Calculated properties

## methylated amorphous SiO2 (a model of SiOCH), with 2.8 Si-CH3 and 1.4 OH per nm², reaction O-H* + SiH3(NSi2H6) → O-SiH3* + disilazane, 1.45 nm² cell
r²SCAN+rVV10 results
remark: one patch of a glass that a learned potential made; the slab may have a lower form
d$_{TS}$(H–N) of the bond formed in the reaction: 1.14 Å
d$_{TS}$(Si–O) of the bond formed in the reaction: 2.25 Å
O–H separation at the saddle point for the bond that breaks: 1.39 Å
Si–N separation at the saddle point for the bond that breaks: 1.86 Å
TS imaginary frequency (lower bound): 433 1/cm
zero-point correction to the TS energy referenced to the separated reactants: -0.01 eV

## beta-Si$_3$N$_4$ (0001) surface, 6.0 NH$_2$/nm² + 6.0 NH/nm², reaction N-Ta(NtBu)(NEt2)2* + NH3 → N-Ta(NtBu)(NH2)(NEt2)* + HNEt2 (co-reactant's ligand exchange; following N-H* + Ta(NtBu)(NEt2)3 → N-Ta(NtBu)(NEt2)2* + HNEt2; the grafted Ta is bonded to one NH of the surface), 1.50 nm² simulation cell
r²SCAN+rVV10 results
transition-state interatomic distance of the H–N bond made in the reaction: 1.25 Å
transition-state interatomic distance of the Ta–N bond made in the reaction: 2.28 Å
transition-state interatomic distance of the N–H bond broken in the reaction: 1.35 Å
transition-state interatomic distance of the Ta–N bond broken in the reaction: 2.25 Å
lower limit of the transition-state imaginary frequency: 1149 1/cm

## clean TiN(100), reaction aniline → NHPh* + H* (by N-H scission, with the H going to the surface's N), 1.16 nm² periodic slab model
r²SCAN+rVV10 results
d$_{TS}$(H–N) of the bond formed in the reaction: 1.25 Å
N–H separation at the saddle point for the bond that breaks: 1.37 Å
TS imaginary frequency (lower bound): 1230 1/cm